Simulation summary

## rutile TiO2 [P42/mnm], Fe on Ti's site, charge +1, spin 3/2, about C2v symmetry, nucleus: Fe with 6 O at 1.77 to 2.04 Å, part of the defect and with the most spin
HSE06 hybrid DFT results
remark: transition-metal guests' couplings missed their lab check; this charge is never the stable one; the ground state is unsure; the orbital term is left out, and may be large
principal ⁵⁷Fe hyperfine value (smallest in size): -13.5 MHz
principal ⁵⁷Fe hyperfine value (middle in size): -14.4 MHz
principal ⁵⁷Fe hyperfine value (largest in size): -15.8 MHz
core-polarization part of the isotropic ⁵⁷Fe hyperfine coupling: -32.3 MHz

## monoclinic hafnia, interstitial iron (Feᵢ), charge -1, spin 1/2, about C1 symmetry, nucleus: Fe with 4 O at 1.95 to 2.20 Å and 5 Hf at 2.55 to 2.74 Å, part of the defect and with the most spin
HSE06 hybrid DFT results
remark: transition-metal guests' couplings missed their lab check; the orbital term is left out, and may be large
principal ⁵⁷Fe hyperfine value (smallest in size): -21.6 MHz
principal ⁵⁷Fe hyperfine value (middle in size): -28.1 MHz
principal ⁵⁷Fe hyperfine value (largest in size): -53.3 MHz
core-polarization part of the isotropic ⁵⁷Fe hyperfine coupling: -53.0 MHz